Calculated properties

| Compound | Space group | Theory | Result |
|---|---|---|---|
| Ta2GaCl6 | C2/m | N12 | DOS within ~0.2 eV of E_F 0.144 states/eV per atom |
| barium strontium titanium selenide BaSrTiSe4 | P21/m, monoclinic | DFT (LDA) | calculated band gap E_g 1.7 eV |
| Ba-La-Ir compound BaLa2Ir | R-3m, rhombohedral | vdW-DF-cx | volume 36 Å³ per atom |
| Ru11Si5 | Pm-3m | MACE-MPA-0 (machine-learned potential) | lowest zone-centre optic mode frequency (negative when imaginary) -98.43 cm⁻¹ |